First-principles data

At the PBE0-D3(BJ) level, the gas-phase reaction BBr2 → BBr + Br shows a B-Br distance to the leaving ligand in the reactant of 1.876 Å, a total Wiberg-Mayer bond order to the leaving ligand of 1.39, a relaxed force constant of the bond that breaks of 297 N/m, a Bader charge on the leaving ligand in the reactant of -0.59 e and an electronic dissociation energy to unrelaxed fragments of 317 kJ/mol.